ordered Sn0.375Si0.625 [P3m1, trigonal] by PET-MAD-S 1.6 (machine-learned potential) -> ΔE_f 0.16 eV atom⁻¹
AlAg [C2/m, monoclinic] by PBE+D4 -> theoretical energy gap 0.00 eV
AlB5N3P3 [Amm2, orthorhombic] by PBE+D3(BJ) -> maximum distance from P to its first-shell neighbors 1.899 angstrom
Ti3GeO8 [P2, monoclinic] by DFT (PBEsol) -> crystal density 4.818 g/cm^3, mean NN distance 1.877 angstrom, unit cell dimension a 4.497 angstrom, cell parameter along the b axis 5.436 angstrom, c-axis lattice parameter 4.854 angstrom, β angle of the conventional unit cell 90.38 degrees
Ti2S3Se [Cm], on the lattice of Mo2S3Se by PBE+D3(BJ) -> mean NN distance 2.388 angstrom, avg. NN distance at the Ti site (6 neighbors) 2.427 angstrom
NbTi2Mo3N6 [P3m1, trigonal] by DFT (PBE) -> V/N 10.1 Å3/atom
Ba2ZrVS6 [P-3m1, trigonal], (11-20) biaxial strain, ε = +1.5% by DFT (PBE) -> density of electronic states g(E) within roughly 0.2 eV on either side of the Fermi level 0.412 states/eV per atom, spin polarization P close to the Fermi level 63.50 %, largest on-site spin moment 0.600 μB, elastic strain energy 2.662 meV atom⁻¹, half-trace of the in-plane stress tensor (compression negative) 1.145 GPa
wurtzite LiF by PBE0@PBE -> theoretical energy gap 10.64 eV [lab value: LiF (Fm-3m): band gap = 13.7 eV (single crystal, direct)]